DFT results

Compound  Case  Functional  Remark  log10(R_Ru(10-10)/R_SiO2) for uptake at 250 °C  log10(R_Ru(10-10)/R_SiO2) for uptake at 400 °C  log10(R_Ru(10-10)/R_SiO2) for uptake at 550 °C
clean Ru(10-10) vs. amorphous SiO2 with 4.1 OH/nm²  initial uptake of MoOCl4 with no inhibitor, p_precursor = 10 Pa  transition-state theory on r2SCAN+rVV10 (no better than guessing on published processes)  this method missed its lab check on sticking probabilities; first steps on ideal surfaces, not a film's selectivity; one patch of a glass that a learned potential made; the slab has a lower form; this approach missed its lab check on selectivity; uptake on Ru(10-10) may be too high  1.2  1.8  2.3